DFT results

| formula | space group | system | functional | remark | result |
|---|---|---|---|---|---|
| Mg5Zn | P4/mmm, #123 | (110)-oriented surface, t_film = 6.7 Å | rev-vdW-DF2 | - | workfunction 4.0 eV |
| Y3ZnGa2 | P4/mmm, #123 | - | DFT (PBEsol) | - | C44 58.65 GPa; νH 0.262; longitudinal sound speed in the polycrystalline material 4.577 km/s; transverse sound velocity vt of the polycrystalline aggregate 2.600 km/s; ΘD (elastic) 307.6 K |
| AlNbC2 | R-3m, #166 | - | r2SCAN meta-GGA | - | mean atomic volume 10 A^3/atom |
| RhPt2Bi4 | C2/m, #12 | (001)-oriented surface, t_film = 12.1 Å | vdW-DF2 | - | average DOS within approximately ±0.2 eV of the Fermi level 0.584 states/eV per atom |
| Ag2In | - | (101) film, about 8 Å thick ({610} on the underlying cubic axes), with Au for the outermost In | DFT (PBEsol) | - | mean NN distance 2.791 Å; thickness between the outermost atoms 6.962 Å; dNN between a substituted site and the rest of the film 2.712 Å |
| Pd6Au5In | Immm, #71 | v_{Pd}^{0} (next to 6 Au, 2 In and 4 Pd), 36-atom supercell | r2SCAN meta-GGA | - | average outward relaxation of the first-neighbor shell around the defect -0.048 Å; largest host-atom relaxation distance 0.089 Å |
| CdSnZnO3 | P2_1/m, #11 | (010)-oriented surface, t_film = 6.6 Å | r2SCAN+D3(BJ) | doubtful | calculated lowest direct bandgap 1.065 eV |
| TiSi3C4 | Amm2 | - | HSE06 hybrid DFT | - | calculated largest Eg near the Fermi energy 2.390 eV; calculated HOMO-LUMO gap 2.390 eV |